Computed values

| Crystal | Symmetry | Case | Theory | Shortest F-Si distance [Å] | Shortest F-Ta distance [Å] | Distance of F from the nearest ideal Si site [Å] | Length of F's hop [Å] |
|---|---|---|---|---|---|---|---|
| hexagonal TaSi2 | P6_222, No. 180 | F interstitial migration, at the highest saddle for diffusion in three dimensions, F next to 2 Si and 1 Ta | r2SCAN meta-GGA | 1.83 | 2.07 | 1.40 | 2.39 |